Simulation summary

We ran SevenNet-l3i5 (machine-learned potential) on Ag3Sb [Pm-3m] and found that its G_Hill is 12.74 GPa, its Young's modulus (Voigt–Reuss–Hill average) is 36.26 GPa, its elastic stiffness coefficient c11 is 97.49 GPa, its elastic stiffness coefficient c12 is 68.90 GPa, its elastic stiffness coefficient c44 is 11.80 GPa and its ν_VRH is 0.423.
When cubic CdTe is calculated with PET-OMat-S (machine-learned potential), the formation energy per atom is -0.46 eV per atom. Experimentally, it has a formation enthalpy of -92 kJ/mol (298 K).